compound, symmetry, functional, calculated electronic band gap [eV]
Au₂S, Pn3̄m, B3LYP, 3.21
HgTeO₃, P1̄, r2SCANh, 3.43
B-site ordered inverse spinel Fe₂NiO₄, P4₁22, hybrid DFT (HSE06), 2.93
ZnNa₂Si₂O₆, Fdd2, hybrid DFT (HSE06), 5.89